Calculated properties

Task: estimate the r2SCAN+SOC result for a neutral Rh vacancy (5-fold site) in La2Rh3GaSi4 (P-4m2) (30-atom cell, from the pure elements) (remark: doubtful: it includes the strain energy of another functional's geometry).
Answer: E_form 2.41 eV

Q: What does TM give for a neutral vacant Te site in ullmannite-type BiIrTe (48 atoms per supercell, pure elements as reference) (remark: doubtful: it includes the strain energy of another functional's geometry)?
A: The E_form is 4.20 eV.

Task: estimate the r²SCAN result for a neutral vacant Y site (14-fold site) in Rh4ZrY3 (P4/mmm, no. 123) (32 atoms per supercell, pure elements as reference).
Answer: E_form 3.16 eV

Task: estimate the r2SCAN+D3(BJ) result for a neutral vacant Sb site (site 3 of 4) in Bi2Sb4S2Te7 (P3m1, no. 156) (45 atoms per supercell, pure elements as reference).
Answer: E_form 1.24 eV

Q: What does r²SCAN give for a neutral Sn vacancy (next to 2 S and 4 Te) in HfSnS2Te2 (Cm) (36-atom cell, from the pure elements)?
A: The E_form is 1.70 eV.

Task: estimate the r2SCAN+rVV10 result for a neutral vacant Co site in CoW3B3 (Cmcm, no. 63) (42 atoms per supercell, pure elements as reference).
Answer: E_form 1.50 eV

Task: estimate the PBEsol result for a neutral vacant Rb site (14-fold site) in NaRb5O2Te (P4/mmm, no. 123) (36 atoms per supercell, pure elements as reference).
Answer: E_form 1.92 eV

Task: estimate the PBEsol result for a neutral vacant Pt site in AlCu3Pt (R3m, no. 160) (35 atoms per supercell, pure elements as reference).
Answer: E_form 1.77 eV

Task: estimate the N12 result for a neutral Zn vacancy (site 3 of 8) in Zn8SeTe7 (P3m1) (48-atom cell, from the pure elements) (remark: doubtful: it includes the strain energy of another functional's geometry).
Answer: E_form 2.49 eV

Q: What does r²SCAN give for neutral Cu on the Au site in Cu3Au (P63/mmc, no. 194) (supercell size: 24 atoms, chemical potential limit: Au-rich)?
A: The E_form is 0.43 eV.

Task: estimate the r2SCAN+D3(BJ)-ATM result for a neutral vacant Hf site in Al2GaHf (I4/mmm, no. 139) (36 atoms per supercell, pure elements as reference).
Answer: E_form 3.29 eV

Q: What does SevenNet-l3i5 (machine-learned potential) give for a neutral C interstitial defect in Cu5Ag2Ni (Pmmm, no. 47) (32 atoms per supercell, pure elements as reference)?
A: The E_form is 1.08 eV.